YZr₂Co₂NiSb₃ (P3m1, no. 156), temperature: 300 / DFT-r2SCAN / lattice thermal conductivity in its best direction at 300 K by the Boltzmann equation in r2SCAN: 12.12 W/(m K) / mean lattice thermal conductivity with one isotope of each element at 300 K by the Boltzmann equation in r2SCAN: 11.85 W/(m K) / share of the heat-carrying phonons' scattering that is by four-phonon collisions at 300 K by the Boltzmann equation in r2SCAN: 5.3 % / free path beyond which half of the heat is carried at 300 K by the Boltzmann equation in r2SCAN: 34.4 nm / lattice thermal conductivity along a at 300 K by the Boltzmann equation in r2SCAN: 12.12 W/(m K) / lattice thermal conductivity along b at 300 K by the Boltzmann equation in r2SCAN: 12.12 W/(m K)
Mg₂CdO₃ (P3̄m1, no. 164) / DFT-r2SCAN / lattice thermal conductivity in its best direction at 300 K by the Boltzmann equation in r2SCAN: 11.67 W/(m K)
Be2GeO4 (I-4), temperature: 300 / DFT-r2SCAN / lattice thermal conductivity in its best direction at 300 K by the Boltzmann equation in r2SCAN: 58.89 W/(m K) / mean lattice thermal conductivity with one isotope of each element at 300 K by the Boltzmann equation in r2SCAN: 62.07 W/(m K) / share of the heat-carrying phonons' scattering that is by four-phonon collisions at 300 K by the Boltzmann equation in r2SCAN: 2.0 % / free path beyond which half of the heat is carried at 300 K by the Boltzmann equation in r2SCAN: 218.7 nm / lattice thermal conductivity along a at 300 K by the Boltzmann equation in r2SCAN: 58.89 W/(m K) / lattice thermal conductivity along b at 300 K by the Boltzmann equation in r2SCAN: 58.89 W/(m K)
CaAl₂CO₂ (P3̄m1, no. 164), temperature: 300 / DFT-r2SCAN / lattice thermal conductivity in its best direction at 300 K by the Boltzmann equation in r2SCAN: 26.03 W/(m K) / mean lattice thermal conductivity with one isotope of each element at 300 K by the Boltzmann equation in r2SCAN: 26.23 W/(m K) / share of the heat-carrying phonons' scattering that is by four-phonon collisions at 300 K by the Boltzmann equation in r2SCAN: 5.0 % / free path beyond which half of the heat is carried at 300 K by the Boltzmann equation in r2SCAN: 44.2 nm / lattice thermal conductivity along a at 300 K by the Boltzmann equation in r2SCAN: 26.03 W/(m K) / lattice thermal conductivity along b at 300 K by the Boltzmann equation in r2SCAN: 26.03 W/(m K)
MgBe4Se5 (P21) / r²SCAN+rVV10 / lattice thermal conductivity in its best direction at 300 K by the Boltzmann equation in r2SCAN: 25.86 W/(m K)
Be₇SnTe₈ (P3m1, no. 156), temperature: 300 / r²SCAN+rVV10 / lattice thermal conductivity in its best direction at 300 K by the Boltzmann equation in r2SCAN: 15.97 W/(m K) / mean lattice thermal conductivity with one isotope of each element at 300 K by the Boltzmann equation in r2SCAN: 13.94 W/(m K) / share of the heat-carrying phonons' scattering that is by four-phonon collisions at 300 K by the Boltzmann equation in r2SCAN: 10.0 % / free path beyond which half of the heat is carried at 300 K by the Boltzmann equation in r2SCAN: 49.4 nm / lattice thermal conductivity along a at 300 K by the Boltzmann equation in r2SCAN: 15.97 W/(m K) / lattice thermal conductivity along b at 300 K by the Boltzmann equation in r2SCAN: 15.97 W/(m K)
MgSn(BO₃)₂ (R3̄, no. 148), temperature: 300 / DFT-r2SCAN / lattice thermal conductivity in its best direction at 300 K by the Boltzmann equation in r2SCAN: 17.36 W/(m K) / mean lattice thermal conductivity with one isotope of each element at 300 K by the Boltzmann equation in r2SCAN: 16.34 W/(m K) / share of the heat-carrying phonons' scattering that is by four-phonon collisions at 300 K by the Boltzmann equation in r2SCAN: 2.9 % / free path beyond which half of the heat is carried at 300 K by the Boltzmann equation in r2SCAN: 58.5 nm / lattice thermal conductivity along a at 300 K by the Boltzmann equation in r2SCAN: 17.36 W/(m K) / lattice thermal conductivity along b at 300 K by the Boltzmann equation in r2SCAN: 17.36 W/(m K)
AgAuGa2Te4 (I-4), temperature: 300 / r²SCAN+rVV10 / lattice thermal conductivity in its best direction at 300 K by the Boltzmann equation in r2SCAN: 0.58 W/(m K) / mean lattice thermal conductivity with one isotope of each element at 300 K by the Boltzmann equation in r2SCAN: 0.56 W/(m K) / share of the heat-carrying phonons' scattering that is by four-phonon collisions at 300 K by the Boltzmann equation in r2SCAN: 33.5 % / free path beyond which half of the heat is carried at 300 K by the Boltzmann equation in r2SCAN: 7.2 nm / lattice thermal conductivity along a at 300 K by the Boltzmann equation in r2SCAN: 0.58 W/(m K) / lattice thermal conductivity along b at 300 K by the Boltzmann equation in r2SCAN: 0.58 W/(m K)
Cs3VTe4 (Pnma), temperature: 300 / r²SCAN+rVV10 / lattice thermal conductivity in its best direction at 300 K by the Boltzmann equation in r2SCAN: 0.20 W/(m K) / mean lattice thermal conductivity with one isotope of each element at 300 K by the Boltzmann equation in r2SCAN: 0.19 W/(m K) / share of the heat-carrying phonons' scattering that is by four-phonon collisions at 300 K by the Boltzmann equation in r2SCAN: 25.0 % / free path beyond which half of the heat is carried at 300 K by the Boltzmann equation in r2SCAN: 2.2 nm / lattice thermal conductivity along a at 300 K by the Boltzmann equation in r2SCAN: 0.17 W/(m K) / lattice thermal conductivity along b at 300 K by the Boltzmann equation in r2SCAN: 0.20 W/(m K)
Ga2GeAs2 (R3m), temperature: 300 / DFT-r2SCAN / lattice thermal conductivity in its best direction at 300 K by the Boltzmann equation in r2SCAN: 39.92 W/(m K) / mean lattice thermal conductivity with one isotope of each element at 300 K by the Boltzmann equation in r2SCAN: 38.82 W/(m K) / share of the heat-carrying phonons' scattering that is by four-phonon collisions at 300 K by the Boltzmann equation in r2SCAN: 9.7 % / free path beyond which half of the heat is carried at 300 K by the Boltzmann equation in r2SCAN: 162.3 nm / lattice thermal conductivity along a at 300 K by the Boltzmann equation in r2SCAN: 39.92 W/(m K) / lattice thermal conductivity along b at 300 K by the Boltzmann equation in r2SCAN: 39.92 W/(m K)
MgRhIrS₄ (Imma, no. 74), temperature: 300 / DFT-r2SCAN / lattice thermal conductivity in its best direction at 300 K by the Boltzmann equation in r2SCAN: 26.73 W/(m K) / mean lattice thermal conductivity with one isotope of each element at 300 K by the Boltzmann equation in r2SCAN: 24.02 W/(m K) / share of the heat-carrying phonons' scattering that is by four-phonon collisions at 300 K by the Boltzmann equation in r2SCAN: 2.7 % / free path beyond which half of the heat is carried at 300 K by the Boltzmann equation in r2SCAN: 201.8 nm / lattice thermal conductivity along a at 300 K by the Boltzmann equation in r2SCAN: 26.73 W/(m K) / lattice thermal conductivity along b at 300 K by the Boltzmann equation in r2SCAN: 21.99 W/(m K)
hafnium germanate (HfGeO₄) (Cmmm, no. 65), temperature: 300 / DFT-r2SCAN / lattice thermal conductivity in its best direction at 300 K by the Boltzmann equation in r2SCAN: 25.13 W/(m K) / mean lattice thermal conductivity with one isotope of each element at 300 K by the Boltzmann equation in r2SCAN: 21.16 W/(m K) / share of the heat-carrying phonons' scattering that is by four-phonon collisions at 300 K by the Boltzmann equation in r2SCAN: 4.1 % / free path beyond which half of the heat is carried at 300 K by the Boltzmann equation in r2SCAN: 51.4 nm / lattice thermal conductivity along a at 300 K by the Boltzmann equation in r2SCAN: 16.79 W/(m K) / lattice thermal conductivity along b at 300 K by the Boltzmann equation in r2SCAN: 20.95 W/(m K)
MgZn₂As₂ (P3̄m1, no. 164), temperature: 300 / DFT-r2SCAN / lattice thermal conductivity in its best direction at 300 K by the Boltzmann equation in r2SCAN: 2.87 W/(m K) / mean lattice thermal conductivity with one isotope of each element at 300 K by the Boltzmann equation in r2SCAN: 2.54 W/(m K) / share of the heat-carrying phonons' scattering that is by four-phonon collisions at 300 K by the Boltzmann equation in r2SCAN: 10.1 % / free path beyond which half of the heat is carried at 300 K by the Boltzmann equation in r2SCAN: 12.3 nm / lattice thermal conductivity along a at 300 K by the Boltzmann equation in r2SCAN: 2.87 W/(m K) / lattice thermal conductivity along b at 300 K by the Boltzmann equation in r2SCAN: 2.87 W/(m K)
low-temperature 2H-barium manganese trioxide, temperature: 300 / DFT-r2SCAN (remark: without scattering by spins) / lattice thermal conductivity in its best direction at 300 K by the Boltzmann equation in r2SCAN: 28.90 W/(m K) / mean lattice thermal conductivity with one isotope of each element at 300 K by the Boltzmann equation in r2SCAN: 11.50 W/(m K) / lattice thermal conductivity along a at 300 K by the Boltzmann equation in r2SCAN: 1.94 W/(m K) / lattice thermal conductivity along b at 300 K by the Boltzmann equation in r2SCAN: 1.94 W/(m K) / lattice thermal conductivity along c at 300 K by the Boltzmann equation in r2SCAN: 28.90 W/(m K)
Ta2O5 (C2/m), temperature: 300 / DFT-r2SCAN / lattice thermal conductivity in its best direction at 300 K by the Boltzmann equation in r2SCAN: 17.56 W/(m K) / mean lattice thermal conductivity with one isotope of each element at 300 K by the Boltzmann equation in r2SCAN: 11.06 W/(m K) / share of the heat-carrying phonons' scattering that is by four-phonon collisions at 300 K by the Boltzmann equation in r2SCAN: 11.3 % / free path beyond which half of the heat is carried at 300 K by the Boltzmann equation in r2SCAN: 16.3 nm / lattice thermal conductivity along a at 300 K by the Boltzmann equation in r2SCAN: 6.47 W/(m K) / lattice thermal conductivity along b at 300 K by the Boltzmann equation in r2SCAN: 9.14 W/(m K); vs observed: Ta2O5 (phase not stated): thermal conductivity 0.2 W/(m K) (thin film coating, photothermal displacement)
mercury(II) sulfide (HgS) (C2/c, no. 15), temperature: 300 / r²SCAN+rVV10 / lattice thermal conductivity in its best direction at 300 K by the Boltzmann equation in r2SCAN: 2.67 W/(m K) / mean lattice thermal conductivity with one isotope of each element at 300 K by the Boltzmann equation in r2SCAN: 1.45 W/(m K) / share of the heat-carrying phonons' scattering that is by four-phonon collisions at 300 K by the Boltzmann equation in r2SCAN: 33.3 % / free path beyond which half of the heat is carried at 300 K by the Boltzmann equation in r2SCAN: 4.8 nm / lattice thermal conductivity along a at 300 K by the Boltzmann equation in r2SCAN: 1.08 W/(m K) / lattice thermal conductivity along b at 300 K by the Boltzmann equation in r2SCAN: 0.94 W/(m K)